Simulation summary

Crystal	Symmetry	Case	Functional	Remark	Result
cobalt	P63/mmc	(0001) cleavage with Ir replacing Co atoms at the fracture plane, Γ_Ir = 4.78 nm⁻² (1 per 4 primitive 2D cells), cell charge q = 0, cleaved between atomic planes spaced by 1.98 Å	RPBE on rescaled PBEsol geometries	not checked against measurements	energy per unit cross-sectional area to cleave into two relaxed surfaces 3.66 J m⁻²
zero-bias MIM junction of FE ZrO2(111) (Pca2_1) with Ru(0001) on both sides	-	6 cation planes thick, hcp Ru strained to fit the film, abrupt single-domain model, polarization counted from cubic fluorite, with 1/2 O removed and 1/2 F added for each outermost cation at its top interface	RPBE on r2SCAN+rVV10 geometries	not checked against measurements; such voltages were far off in lab checks, mostly with the wrong sign	(φ_n^top − φ_n^bottom)/e at zero displacement field -0.13 V
the reaction Mo((CH3)3CN)2Cl2(g) + chd(g) → Mo(s) + C6H6(g) + 2 CH3C(CH2)CH3(g) + H2(g) + N2(g) + 2 HCl(g)	-	chd: 1,3-cyclohexadiene	ωB97M-V with measured sublimation enthalpies	this method missed its lab check	reaction enthalpy at 298 K 0.56 eV
Sn monomer on Au(111)	-	-	r2SCAN+rVV10	this method missed its lab check on barriers	adatom migration barrier for hopping in the most favorable direction 0.122 eV; exchange-mechanism migration barrier of the adatom at the surface 0.716 eV
h-boron nitride	-	N–Mg complex (N_{B}–Mg_{B}), at the measured lattice, charge 0, spin 1/2, about C1 symmetry, nucleus: N with 1 N at 1.41 Å and 2 B at 1.46 to 1.54 Å, 1.41 Å from the atom with the most spin	DD-PBE0 on HSE06 geometries	-	a_iso(¹⁴N) -0.40 MHz; ¹⁴N anisotropic hyperfine constant b (A∥ = a + 2b) 4.13 MHz; ¹⁴N quadrupole coupling constant e²qQ/h 5.61 MHz; atomic spin population (Voronoi partitioning) 0.062 electrons
a-In-Ga-O (cation ratio In:Ga = 1:2)	-	O atom (neighbours In at 1.99 Å (which has 4 O), In at 2.02 Å (5 O), Ga at 2.05 Å (5 O); 2.85 Å from the defect) at an O vacancy (charge +2; the missing O was bonded to 1 In and 2 Ga; nearest metals Ga at 2.4 Å, In at 2.5 Å, Ga at 2.5 Å, In at 3.1 Å and Ga at 3.6 Å)	r²SCAN	such values missed their lab check; a learned potential made the glass; includes a lasting rearrangement of the glass	¹⁷O QCC (C_Q) 5.27 MHz; electric field gradient asymmetry parameter 0.60
niobium trialuminide	I4/mmm	diffusion of interstitial B, along the fastest axis, almost isotropic, B2H6 and H2 partial pressures of 1 bar each, dilute-solution approximation, compound formation neglected	RPBE + harmonic transition-state theory on rescaled r2SCAN geometries and vibrations	not checked against measurements	log10 permeability in atoms/(m·s) at 100 °C -21.1; log10 permeability in atoms/(m·s) at 400 °C 0.8; log10 permeability in atoms/(m·s) at 800 °C 11.2
near-interface H interstitial in HfO2/Si(001)	-	0.7 Å into the amorphous HfO2 from interface 1, the upper (001) face of Si against HfO2, bonded to 1 O at charge +1, bonded to 1 Hf + 1 Si at charge -1, Fermi level at the VBM of Si, against H2 molecules	HSE06	one site in one model; its rebonding leaves an atom further out short of a bond; not checked against measurements	E_form(q = 0) 1.68 eV
perovskite SrHfO3 with 1 Bi and 1 Na both substituting for Sr per 8 formula units	-	lowest-energy configuration found, zero stress, space group Pm, pseudocubic axes a ≤ b ≤ c, single-domain response at 0 K and constant strain	LDA	not checked against measurements; functionals give different space groups; the cell is polar, so this may be a frozen ferroelectric's response	dielectric constant along c between fields of ±1 MV/cm 66.1; c-axis induced polarization at E = 1 MV/cm 5.76 μC/cm²; stored energy density U under an electric field of 1 MV/cm along c 3.06 J/cm³
silicon	-	S–Ga complex (S_{Si}–Ga_{Si}), charge 0, spin 1/2, about C3v symmetry, nucleus: Si with 4 Si at 2.35 to 2.37 Å, 3.78 Å from the atom with the most spin, mean of 6 alike	DD-PBE0 on HSE06 geometries	probably depends on the cell's size	atomic spin population (Voronoi partitioning) 0.014 electrons
transition structure for formation of Sn(C2H5)Cl and Al(C2H5)2Cl via gas-phase ligand exchange of SnCl2 with Al(C2H5)3	-	step 2 of 2 on the singlet surface	ωB97X-D3(BJ)	-	r_Sn–Cl (bond cleaved in the reaction) 2.75 angstrom; Mayer bond order of the reaction's scissile Sn–Cl bond 0.35; r_Al–C (bond cleaved in the reaction) 3.04 angstrom; Mayer bond order of the reaction's scissile Al–C bond 0.09; Sn–C distance (bond formed in the reaction) 2.20 angstrom; MBO(Sn–C) for the bond formed during the reaction 0.93
the first transition state in the aqueous oxidation of the Si-Si bond of SiH2-SiH2 in the ring SiH2(SiH2)5 (a cluster model of amorphous silicon) by H2O2	-	3 further explicit waters, etchant at 1 mol/L, multistep oxidation; at this point: Si-O forms and 2 H transfers	B3LYP-D4/C-PCM	-	Si–Si_LG distance (LG: leaving group) 2.360 angstrom; magnitude of the imaginary vibrational frequency 486 cm-1; length of the partially formed Si-O bond 2.021 angstrom; bond angle between the attacking and departing groups 85 deg
AlFI_ads → AlI_ads + F_ads on aluminum-terminated NiAl(100)	-	-	harmonic transition-state theory on rev-vdW-DF2	this method missed its lab check on barriers	log10 of the forward rate constant in s⁻¹ at 200 °C 9.4; log10 of the forward rate constant in s⁻¹ at 300 °C 10.0; log10 of the forward rate constant in s⁻¹ at 400 °C 10.3; log₁₀(k_−1/s⁻¹), reverse step, per site with θ = 1 for each reacting adsorbate, T = 300 °C 6.5
(Mg, Mo)-codoped t-HfO2 (P42/nmc) with dopants on 6.25% and 6.25% of cation sites, respectively	-	no applied stress, one SQS realization with cell contents Hf28Mg2Mo2O64	GGA-PBEsol	the same calculation in r2SCAN+rVV10 missed its lab check; the tetragonal cell is distorted, and is tetragonal only on average	orientationally averaged static dielectric constant, clamped cell 33.0; lowest principal low-frequency permittivity at constant strain, electronic plus ionic 22.1; median principal value of the static relative permittivity tensor, constant strain 31.0; largest principal static ε_r at constant strain 46.0
gaseous ZrF4(PH3)⁻	-	doublet, in loosely held pieces, anion of: tetrafluoro(phosphine)zirconium	ωB97X-D3(BJ)	-	Hirshfeld atomic charge of Zr 0.49 e; Hirshfeld atomic charge of each F -0.35 e; Hirshfeld spin population ρ_spin(Zr) 0.91; Hirshfeld spin density on each fluorine atom 0.02
aluminum nitride	-	Pt substituting for Al, charge -2, spin 1/2, about C1 symmetry, nucleus: Al with 4 N at 1.82 to 1.90 Å, 3.02 Å from the atom with the most spin	DD-PBE0 on HSE06 geometries	-	²⁷Al nuclear quadrupole coupling constant (NQCC) -4.97 MHz; atomic spin population (Voronoi partitioning) 0.010 electrons
Ir_2/H:Ge(100)-(2×1), each dimer atom singly H-capped	-	lowest-energy configuration found, surface reaction allowed	GGA-PBEsol	the same calculation in r2SCAN+rVV10 missed its lab check; it reacts with the surface, and a lower structure may well be missing	energy gain per atom on clustering of isolated adatoms (positive if clustering is favourable) 0.58 eV; formation energy per atom relative to the bulk metal 1.14 eV
Hf_Cu in a-Cu50Ta50	-	site-averaged	r²SCAN	a learned potential made the glass	Bader charge on the Hf atom 1.09 e; atoms-in-molecules (AIM) volume of Hf 14.6 Å^3; local magnetic moment of Hf 0 Bohr magnetons; minimum interatomic distance to Hf 2.53 angstrom
SiH2Cl2/InP(100)-(2×2), P dimers with one H apiece	-	coverage 0.72 per nm², reacted: split into SiH2Cl (on P) and Cl (on In), 1 Si-Cl bond opened	HSE06-D3//r2SCAN+rVV10	not checked against measurements; other products may be lower	reactive adsorption energy from the gas (negative if exothermic) -0.84 eV
a-Ga-Zn-O (cation ratio Ga:Zn = 1:1)	-	Ga atom (bonded to 5 O; 3.90 Å from the defect) at interstitial H (charge +1; as a hydroxyl; nearest metals Ga at 2.3 Å, Zn at 2.4 Å, Zn at 2.5 Å, Ga at 2.7 Å and Ga at 2.8 Å)	HSE06 on r2SCAN geometries	such values missed their lab check; a learned potential made the glass	C_Q(⁷¹Ga) -14.4 MHz
SiH2Cl2 on CH3-covered, Si-terminated NbSi2(10-12) (CH3 coverage 7.8 nm⁻²)	-	supercell area of 1.53 nm²	r2SCAN+rVV10//rev-vdW-DF2	the same calculation in rev-vdW-DF2 missed its lab check on clean surfaces; the surface itself rearranges; it may split as it lands; an adsorbed state may be short-lived; may include a further rebuilding of the surface; it binds differently on the clean surface	change in adsorption energy relative to the clean surface (positive = weaker binding) 0.65 eV
Ga_Si substitutional defect near the SiO2/GaN interface, polar-face model	-	a-SiO2/GaN(0001) Ga-face, interface 1, 3.5 Å into the a-SiO2, site bonded to 4 O	HSE06	one site in one model; this method missed its lab check	thermodynamic charge-state transition energy (0/-1) from the valence band top of GaN 0.53 eV; trap depth below the GaN conduction band edge, 0/-1 transition 2.68 eV; defect level (0/-1) above E_V of a-SiO2 1.59 eV; trap level (0/-1) below E_C of a-SiO2 5.89 eV
amorphous In-Ga-Zn oxide (In:Ga:Zn = 2:1:2)	-	O atom (bonded to 4 In at 2.19 to 2.41 Å), defect-free, quenched sample 5	HSE06 on r2SCAN geometries	such values missed their lab check; a learned potential made the glass	¹⁷O QCC (C_Q) -2.78 MHz
amorphous In-Ga-Zn oxide (In:Ga:Zn = 5:1:6)	-	O atom (neighbours Zn at 1.95 Å (which has 4 O), Zn at 2.01 Å (5 O), Zn at 2.04 Å (4 O), Zn at 2.07 Å (4 O)), defect-free, quenched sample 5, 1 eV broadening, energy scale calibrated to ZnO's measured peak	r2SCAN with half a core hole	such values missed their lab check; a learned potential made the glass	X-ray absorption onset E_onset at the O K edge (0.25 Mb criterion) 532.01 eV; E_centroid (O K-edge XAS, 528–548 eV) 538.41 eV; 1st peak energy in O K-XANES (of 3 peaks) 535.5 eV; hν at the 2nd of 3 O K-edge absorption maxima 536.9 eV; O K-edge absorption peak energy (3rd of 3 peaks) 545.9 eV